First-principles data

Calculations on CsTiF$_5$ (space group P4/mmm, tetragonal) with DFT-PBEsol yield a net magnetization of 0.0 Bohr magnetons per atom.
Calculations on NbTeI (space group R3m) with r2SCAN+rVV10 with independent particles and G0W0's gap yield an ε$_∞$ (IPA) of 13.15, a variation of the optical absorption onset with polarisation of 0.08 eV and a theoretical maximum solar cell efficiency for a film 500 nm thick of 17.1 %.
Calculations on Rb$_8$CdBr$_{10}$F$_{40}$ (space group I422, tetragonal) with hybrid DFT (HSE06) yield a calculated direct band gap of 4.73 eV.
With HSE06 with spin-orbit coupling, we obtain for CsTlH (space group R-3m) a SOC-included electronic gap at the HSE06 level of 0.83 eV and a topological bandgap E$_g$,topo (HSE06) of 0.83 eV.